Simulation summary

Calculations on the point defect F_O in a sheet of CdH2O2 (1 out of 14) with DFT-PBEsol (remark: doubtful) yield a work function of 2.09 eV.

Calculations on the (11-20) surface of PbSnSeTe (space group R3m) (8.9 Å film) with PBE0@PBE yield a computed smallest valence-to-conduction band gap at the same k-point of 1.963 eV.

Calculations on CaSn3Ta4O14 (space group R-3m) with DFT-PBEsol yield a cell volume per atom of 13.4 Å3/atom.

With DFT (LDA), we obtain for a (010)-oriented BiSbSTe2 surface (space group Pm) (6.3 Å thin film) a specific surface energy of 0.52 J m⁻².

Calculations on the point defect V_La^{0} (13-fold site) in La8Te (space group P-62m) (27-atom host supercell) with PW91 yield a N(E) within ~0.4 eV of E_F of 1.435 states/eV per atom.

With DFT-PBEsol, we obtain for a sheet of WMo2S4TeSe a mean NN distance of 2.435 Å, a vertical distance between the top and bottom atoms of 3.690 Å, a lattice constant a of 3.224 Å, a lattice constant b of 16.61 Å, a mean bond length at the Se site for 3-fold coordination of 2.522 Å and a mean bond length at the Te site for 3-fold coordination of 2.705 Å.

Calculations on WRuIr2O8 (space group P2/m) with DFT-PBEsol yield a N(E) within ~0.4 eV of E_F of 0.478 states/eV per atom.

Calculations on the point defect Fe_Mo in ordered W0.5Mo0.5Se2 (space group P-6m2) (1 out of 4) with RPBE yield a net magnetic moment of the simulation cell (spin only) of 2 μ_B and a highest spin magnetic moment among all atomic sites of 1.996 μ_B.

With DFT-PBE, we obtain for the point defect P_S in cobalt antimony sulfide (space group P2_13) (1 out of 8) (remark: doubtful: it includes the strain energy of another functional's geometry) a substitutional energy of 0.64 eV.

With optB88-vdW, we obtain for GeBiSbTe4 (space group R3m) a cell volume per atom of 34.0 Å3/atom.

Calculations on ordered MgSi0.25Ge0.75N2 (space group P1) with DFT-PBEsol yield a CBM effective mass of 0.26 m₀.

Calculations on the point defect V_Au^{0} in Au2Ag (space group Immm) (supercell of 27 atoms, under silver-rich conditions) with DFT-PBE (remark: doubtful: it includes the strain energy of another functional's geometry) yield a ΔE_f of 0.59 eV.

With AM05, we obtain for the (0001) surface of Mg3Au (space group P63/mmc) (8.5 Å film) a computed E_gap of 0.00 eV.

Calculations on palladium diarsenide (space group C2/c) with DFT-HSE06 yield a computed largest eigenvalue gap in the neighborhood of the Fermi level of 1.008 eV and a computed HOMO-LUMO energy gap ΔE_HL of 1.008 eV.

Calculations on the (001) surface of CaBi2 (space group Cmcm) (11.3 Å film) with revPBE+D3(BJ) yield a N(E) within ~0.2 eV of E_F of 0.598 states/eV per atom.

With PBE+D3(BJ), we obtain for SnSTe (space group P3m1) a formation energy per atom of -0.25 eV/atom.

With PBE+D3(BJ), we obtain for a sheet of Sn4S3Se5 (space group Pm) (2 layers) (remark: doubtful) an ionization potential (IP) of 5.95 eV.

With DFT (LDA), we obtain for zirconium-site vanadium in ordered Hf0.5Zr0.5N (space group P-6m2) (1 out of 9) a N(E) within ~0.4 eV of E_F of 0.293 states/eV per atom.

Experimentally, BN (cubic, F-43m) has an electron affinity of -0.3 eV. With DFT-PBE, we obtain for a (110)-oriented c-boron nitride surface (11.5 Å thin film) an E_vac − E_CBM of 4.19 eV.

Calculations on Ti2SiO6 (space group C2) with PET-OMat-S (machine-learned potential) yield a cell volume per atom of 18.1 Å3/atom.

Calculations on Pt6Ta2Si (space group P-6) with PET-OMAD-S (machine-learned potential) yield a c44 of 16.14 GPa and a frequency of the highest optical mode at Γ in the computed cell of 262.4 cm-1.

With DFT-PBE, we obtain for the point defect Sb_Co in delafossite PdCoO2 (space group R-3m) (1 out of 7) a lattice constant a of 2.912 Å, a c of 18.14 Å, an avg. dopant–NN distance (6 neighbors) of 2.037 Å and a volumetric strain based on volume per atom of 5.341 %.

Calculations on a two-dimensional structure of 2H-tungsten ditelluride (4-layer) with HSE06@PBE yield a computed smallest valence-to-conduction band gap at the same k-point of 1.565 eV.

With PET-OMat-S+D3(BJ) (machine-learned potential), we obtain for ordered In0.5Ga0.5S (space group R3m) (remark: without LO-TO splitting) a highest phonon wavenumber at q = 0 (without LO–TO splitting) of 320 cm-1.